According to SevenNet-0 (machine-learned potential), tetragonal Ca2Rh (I4/mmm) (remark: doubtful: it relaxed to a cell whose proportions differ from the given one's by over 8%) has a second-order elastic constant C44 of 19.03 GPa, a Poisson's ratio (Hill) of 0.290, a polycrystalline longitudinal sound velocity of 4.030 km/s, an aggregate shear-wave velocity V_S of 2.192 km/s and an elastic-constant Debye temperature T_D of 246.8 K.
At the PET-MAD-S 1.6 (machine-learned potential) level, monoclinic CaAgGaTe3 (Cm) shows a heat of formation of -0.73 eV/atom.
According to PBEsol, monoclinic CuHg2InTe4 (Cm) (under biaxial strain of +3.6% in the (010) plane, other dimensions fixed) has a calculated E_gap of 0.00 eV.
At the PET-OMAD-S (machine-learned potential) level, Be2CdZnTe4 (I-4) (remark: without LO-TO splitting) shows a top zone-centre optical mode of 470 cm^-1.